DFT results

Q: What does BEEF-vdW give for Pb2Sn4Zn2SeS7 (P1)?
A: The computed band gap is 0.83 eV.

Task: estimate the PBEsol+DMFT result for the (10-10) face of Al3NiY3Ge2 (P-62m) (6.0 Å film).
Answer: largest lasting moment of a d shell in the paramagnet 0.048 μB, largest instantaneous moment of a d shell 0.999 μB and mass enhancement of the quasiparticles 1.038

Q: What does HSE give for the (010) face of AgYCaS3 (P2_1/m) (7.8 Å film)?
A: The computed smallest direct gap is 2.943 eV.

Task: estimate the GGA-PBEsol result for a neutral Cu interstitial in TiPt4Se8Te2 (P3m1) (45-atom cell).
Answer: density of states within about 0.4 eV of the Fermi level 0.388 states/eV per atom, net spin moment of the cell 0.000 μB and largest spin moment on one atom 0.000 μB

Q: What does HSE give for LaBiTe (Pnma)?
A: The computed smallest direct gap is 0.793 eV.

Q: What does PBEsol+D3(BJ) give for Zn_Ga (site 1 of 5) in AlGa5N5As (P3m1) (1 in 20) (remark: doubtful: it includes the strain energy of another functional's geometry)?
A: The substitution energy is 0.55 eV.

Q: What does HSE give for V_In⁰ (site 2 of 2) in In3Pd12Sb (P4/mmm) (32-atom cell)?
A: The density of states within about 0.4 eV of the Fermi level is 0.510 states/eV per atom.

Task: estimate the r2SCAN+rVV10 result for NiNbTaSi2 (Cm).
Answer: volume 13.9 Å³/atom